Computed values

compound; symmetry; theory; result
CuAlSi2As4; I-4, tetragonal; HSE; calculated band gap 1.43 eV
Na2PtO2; Immm; r²SCAN; mean electron effective mass 1.00 m_e
GaBN2; I-42d, tetragonal; HSE; calculated band gap 4.23 eV
Pd3Ag5Cd8; Pm-3m, cubic; r²SCAN; volume 18.0 Å³/atom